Computed values

With GGA-PBEsol, we obtain for the (010) face of Mo2P3As in Cm (slab thickness = 6.3 Å) a surface energy of 2.41 J/m2.
Calculations on a N substitutional on C (N_C) (site 6 of 7) in Hf3Ta4C7 in Cm (substituted fraction x = 1/21) with r²SCAN yield a lattice constant a of 5.548 Å, a lattice constant b of 3.202 Å, a lattice constant c of 18.41 Å, a mean distance from the doped site to its 6 nearest neighbours of 2.297 Å and a change in volume per atom of -0.223 %.
With HSE, we obtain for TiCoAl4 in Amm2 (remark: doubtful: it includes the strain energy of another functional's geometry) a formation energy of -0.27 eV/atom.
With MS1, we obtain for the (001) face of K2HgSnSe4 in I-42m (slab thickness = 10.4 Å) an ionization potential of 5.51 eV.
With GGA-PBEsol, we obtain for Ga7Al7O12F2 in P-1 (middle pair) (remark: doubtful) an interaction energy of the pair (negative for attraction) of -0.103 eV.
Calculations on Hf3ZrNi6 in Cm with r²SCAN+rVV10 yield a volume of 14.8 Å³/atom.
With GGA-PBEsol, we obtain for the (10-10) face of PdNiF6 in R-3 (slab thickness = 7.1 Å) a surface energy of 0.95 J/m2.
With r²SCAN+D4, we obtain for Rb2TeCl2Br4 in I4/m (remark: doubtful) an electron effective mass of 0.45 m_e.